compound	system	theory	remark	result
gallium phosphide (GaP)	Si substitutional on Ga (SiGa), most stable geometry for each charge state	DD-r2SCAN	not checked against measurements	relaxation volume (charge state +1, electron reservoir at the VBM) -2.8 Å^3; defect relaxation volume in charge state +1 at E_F = E_CBM -5.7 Å^3; dE_f/dε_∥ ((001) biaxial strain, tension positive, charge state +1, E_F = E_VBM) 18 meV/%; formation energy strain slope, uniaxial tension ∥ [110], q = +1, E_F − E_VBM = 0 9 meV/%
overlayer of CH2CHCH2 species on the NiSi(010) slab terminated by both Ni and Si atoms (bulk axes b < a < c)	in-plane cell area 1.16 nm²	rev-vdW-DF2	lies above a mixture of thinner and denser layers in rev-vdW-DF2	Φ at 6.1 adsorbates per nm² 4.15 eV; mean atoms-in-molecules (Bader) net charge per adsorbate at 6.1 per square nanometre -0.84 e
substitutional N on the O site in amorphous In-Ga-O (In:Ga = 3:1)	n-type limit (E_F at the CBM), chemical potentials set by ½N2 and ½O2, original first shell of the O site: Ga at 1.91 Å, In at 2.20, 2.21 and 2.33 Å	HISS	a learned potential made the glass; not checked against measurements, and a related check on crystals missed; one site in one model	energy of formation for charge state +1 5.31 eV; energy of formation for charge state -1 3.43 eV
second transition state in the aqueous cleavage of the Si-Si bond of Si(SiH3)F2-SiH3 (a cluster model of silicon) by HF2⁻	3 further explicit waters, etchant at 1 mol/L, associative path; at this point: Si-F forms and H transfer	B3LYP-D4/C-PCM	-	silicon–silicon separation along the bond to the leaving group 2.379 Å; abs(ν_imag) 210 1/cm; forming Si–F bond distance 2.255 Å; angle θ between the incipient bond and the bond to the leaving group (LG) 179 deg
gas-phase dissociative ionization e⁻ + Ru(allyl)2(CO)2 → Ru(allyl)(CO)2 + allyl⁺ + 2 e⁻	-	ωB97M-V//ωB97X-D3(BJ)	not checked against measurements	thermochemical threshold at 0 K 10.40 eV
gas-phase reaction [AlI3]2 → 2 AlI3	-	CCSD(T)//PBE0-D3(BJ)	-	ΔH_diss at 298 K 102.4 kJ/mol
chlorine-terminated Si(001)-2×1 surface with one carbon atom just beneath the reaction site	reaction SiH4(g) + Cl* → H* + SiH3Cl(g) (exchange with a surface group; the two bonds swap partners) at a surface Si atom, A = 2.36 nm² per surface cell	HSE06-D3(BJ)//r2SCAN+rVV10	not checked against measurements	reactant adsorption energy (negative if bound) -0.19 eV; reaction energy with both reactants and products at infinite separation -0.02 eV; reaction energy to the adsorbed product state, referenced to the separated reactants, before desorption -0.31 eV; energy required to desorb the gaseous product 0.30 eV
organosilicate glass (SiCOH) with CH3/Si = 1/3 (Si30C10O55H30 model)	one Xe atom	transition-state theory on rev-vdW-DF2 on r2SCAN+rVV10 geometries	not checked against measurements; the glass is a bond-switching model; uncertain by an order of magnitude or more; a real film may be far more permeable; in some cells the top is approximate, as no saddle converged	log10 P (P in mol m⁻¹ s⁻¹ Pa⁻¹, dilute gas, 25 °C, median of 5 cells) -29.6; log10 P (P in mol m⁻¹ s⁻¹ Pa⁻¹, dilute gas, 200 °C, median of 5 cells) -23.9; log10 P (P in mol m⁻¹ s⁻¹ Pa⁻¹, dilute gas, 400 °C, median of 5 cells) -21.1